DFT results

* RbSc(SeO3)2 in P63mc: r²SCAN magnetization M 0.00 Bohr magnetons per atom
* Eu3MgSi2O8 in C2/c: r2SCAN, quasi-harmonic to first order mean linear thermal expansion coefficient at room temperature from r2SCAN 12.3 ppm/°C, r²SCAN mean coefficient of linear thermal expansion (CLTE) between 300 and 1000 K 13.5 ppm/°C, thermodynamic Gruneisen parameter γth at room temperature from the r2SCAN meta-GGA 1.66, r2SCAN thermal pressure coefficient at room temperature 3.98 MPa/K